First-principles data

DFT-PBEsol predicts that substitutional W on the Al sublattice at the Σ5 (310)/[001] STGB in θ-CuAl2 (area per solute atom of 0.91 nm²) (remark: not checked against measurements) has a lowest segregation energy, referenced to a substitutional site in bulk CuAl2 (negative values favour segregation) of -0.51 eV.